When BiI<sub>3</sub> (space group No. 63) is calculated with optB86b-vdW, the magnetization M is 0.0 Bohr magnetons per atom.
When a hydrogen interstitial defect in KZnSb (space group No. 187) is calculated with r2SCAN+rVV10, against HSE06's band edges, the donor transition level below the conduction band minimum is 1.21 eV, the acceptor level of interstitial hydrogen above the valence-band maximum is 0.03 eV and the ionization energy of the deepest defect level, measured from the nearer band edge is 0.03 eV.
When Rb2CF6 (space group P-421m) is calculated with r2SCAN, the formation energy from the elements is -2.4 eV per atom.
When SnTe (space group No. 62) is calculated with r2SCAN+rVV10, the energy per unit area required to peel a layer from the bulk is 28.1 meV Å⁻² and the exfoliation energy E<sub>exf</sub> (dispersion term omitted) is 12.8 meV Å⁻².
When TlZnAsS<sub>3</sub> (space group No. 64) (start: r²SCAN) is calculated with G0W0@r2SCAN, the minimum direct band gap E<sub>g</sub> (G0W0 on r2SCAN) is 2.95 eV and the energy of the minimum direct gap above E<sub>g</sub> in r²SCAN-based G₀W₀ is 0.03 eV.
When Hf<sub>5</sub>Pt<sub>19</sub> (space group No. 189) is calculated with r2SCAN, the calculated E<sub>g</sub> is 0.0 eV.
When GaN: the GaN(10−10) surface with 1 O and 3 H added, structure 155bc4 is calculated with PBEsol, the E − E<sub>start</sub> is 0.06 eV.
We ran HSE06 with charge correction, and PBE+U band edges corrected to HSE06 on the Sr point defect in the Ga<sub>30</sub>In<sub>6</sub>N<sub>36</sub> host and found that its transition level referenced to the VBM is 0.9406 eV.
We ran LDA (rigid bands) on n-type H/Ge<sub>1</sub>Si<sub>2</sub>/CN (sheet carrier density 2.5e13 cm⁻², strain +2%) and found that its Stark shift of E<sub>g</sub> is 29 meV, its gate electrode voltage is 2.38 V and its capacitance-equivalent thickness t<sub>CET</sub> is 1.68 nm.
We ran r2SCAN on CsBiO<sub>2</sub> (space group No. 15) and found that its formation energy from the elements is -1.5 eV per atom.
We ran PBEsol on HfO2: polar orthorhombic HfO2 with 3 O removed, in charge state +2, structure 8650d8 and found that its E − E<sub>start</sub> is -0.05 eV.
When ThPa<sub>3</sub>As (space group No. 139) is calculated with r2SCAN, the formation energy from the elements is -0.5 eV per atom.
We ran rev-vdW-DF2 on LuOI (space group No. 129) and found that its formation energy from the elements is -2.7 eV per atom.
We ran r2SCAN on Li<sub>4</sub>Cu<sub>4</sub>P<sub>3</sub> (space group No. 164) and found that its magnetization M is 0.0 Bohr magnetons per atom.
We ran PBEsol on InP: the InP(110) surface with 1 Cl, 1 S and 2 H added, structure 92be85 and found that its E − E<sub>start</sub> is -0.47 eV.
We ran r2SCAN+rVV10 on the (01-11) facet of Pt<sub>2</sub>Ga<sub>3</sub> (space group No. 164) and found that its electron work function is 4.5 eV.